{"formula": "fluorite-type CoSi2", "sg": "Fm-3m, No. 225", "case": "-4.5% (001) biaxial strain, out-of-plane dimension fixed", "xc": "AM05", "electronic DOS in a window of about ±0.2 eV centered on the Fermi energy [states/eV per atom]": 0.307, "mean Fermi velocity ⟨vF⟩ [10⁵ m/s]": 7.955, "E_strain [meV atom⁻¹]": 77.00, "average of the two in-plane principal stresses (tension taken as positive) [GPa]": -24.66}
{"formula": "ordered Sr0.5Ca0.5Hg2Bi2", "sg": "P2/m, No. 10", "xc": "GGA-PBEsol", "average distance from the Hg site to the atoms in its nearest-neighbour shell [Å]": 3.224}